Calculated properties

Crystal  Space group  System  Theory  Remark  Result  observed
ScTaO4  Cmmm  (100) surface, 10.0 Å film  DFT-PBE  -  electron affinity 6.06 eV  -
triclinic Al3InP2O10  P1, triclinic  -  HSE06@PBE  -  calculated band-gap energy 4.77 eV  -
triclinic PdBiSb  P-1, triclinic  -  WC  -  electronic density of states near the Fermi level (within about 0.2 eV) 0.414 states/eV per atom  -
Al5InWO12  P1  -  DFT-PBEsol  -  m_e* 2.82 m_e  -
WMoTe3Se  -  two-dimensional crystal  Stillinger-Weber (force field)  -  ΔE_mix vs. isostructural 2D WMoSe4 and 2D WMoTe4 43.19 meV atom⁻¹  -
monoclinic Ba3SrZr4O12  Pm, monoclinic  -  DFT-PBE  doubtful  orientationally averaged effective hole mass (harmonic average) 4.243 m_e  -
monoclinic Cu3In2AlO6  C2/m, monoclinic  Zn dopant on an In site, 1/6 substitution  DFT-r2SCAN  -  net μ_spin per cell 1 μ_B; max. atomic spin moment m_s 0.124 μ_B  -
Hf3NbN4  C2/m  -  PET-OMAD-S (machine-learned potential)  -  softest optical mode frequency at q = 0 (negative if unstable) 73.90 1/cm  -
tetragonal Nb2TaCN2  I4mm, tetragonal  (110) face, thickness t = 4.4 Å  DFT (LDA)  doubtful: it includes the strain energy of another functional's geometry  surface formation energy 1.62 J/m²  -
Ge3N4  -  (0001) film, about 8 Å thick  RPBE  -  electron affinity 4.96 eV  -
monoclinic TiMo  P21/m, monoclinic  (001) face, thickness t = 20.2 Å  DFT-PBE  -  surface formation energy 2.21 J/m²  -
Al2CoCu  P4/mmm  Mn substituting for Al, 25% Mn  DFT-r2SCAN  -  electronic density of states near the Fermi level (within about 0.4 eV) 0.331 states/eV per atom; spin polarisation near the Fermi level -1.84 %; net μ_spin per cell 5.797 μ_B; max. atomic spin moment m_s 3.635 μ_B  -
triclinic TiSn2GeO8  P-1, triclinic  -  DFT-PBEsol  -  calculated band-gap energy 1.79 eV  -
rutile-type RuO2  -  neutral N in an interstitial position, 24-atom simulation cell, +1% equibiaxial strain parallel to (001)  DFT-PBEsol  -  electronic density of states near the Fermi level (within about 0.4 eV) 0.588 states/eV per atom  -
RuCuAl4  R-3m  -  SevenNet-l3i5 (machine-learned potential)  -  ΔE_f -0.31 eV per atom  -
AgCoAl  I4mm  (110) surface, 12.2 Å film  DFT-r2SCAN  -  surface formation energy 1.68 J/m²  -
monoclinic KNa2N9  C2/m, monoclinic  -  DFT-PBEsol  -  average bond length from Na to its 6 closest atoms 2.517 angstrom; average bond length from K to its 6 closest atoms 2.803 angstrom  -
WMoSi4  Cmmm  (100) surface, 4.6 Å film  DFT-PBE  -  electronic density of states near the Fermi level (within about 0.2 eV) 0.729 states/eV per atom  -
trigonal CdZnSSe  P3m1, trigonal  (11-20) face, thickness t = 8.2 Å  revPBE  -  electron affinity 3.93 eV  -
tetragonal PbSn4Se5  I4/mmm, tetragonal  (100) face, thickness t = 8.6 Å  DFT-PBE  -  calculated minimum direct energy gap 0.880 eV  -
FeB-type TiSi  Pnma  Ge substituting for Si, 6.25% Ge  DFT-PBE  -  electronic density of states near the Fermi level (within about 0.4 eV) 0.426 states/eV per atom  -
CuZnO2  -  (110) film, about 8 Å thick ({110} on the underlying tetragonal axes)  optB88-vdW  -  electron affinity 4.58 eV  -
cubic ordered CsBr0.25Cl0.75  Im-3m, cubic  -  DFT-PBEsol  -  orientationally averaged effective hole mass (harmonic average) 1.082 m_e; modulus of rigidity (Hill average) 10.54 GPa; E_Hill 26.42 GPa; max. Γ phonon freq. (computed cell) 106.5 1/cm; ΔH_mix relative to CsBr (Pm-3m) and CsCl (Pm-3m) 6.172 meV atom⁻¹; Poisson's ratio (Voigt–Reuss–Hill average) 0.253  -
γ-CuBr  F-43m  -  PET-OMAD-S+D3(BJ) (machine-learned potential)  -  modulus of rigidity (Hill average) 8.75 GPa; E_Hill 25.04 GPa; C11 66.65 GPa; C12 58.34 GPa; C44 14.33 GPa; Poisson's ratio (Voigt–Reuss–Hill average) 0.432  C11 = 43.5 GPa, C12 = 34.9 GPa, C44 = 14.7 GPa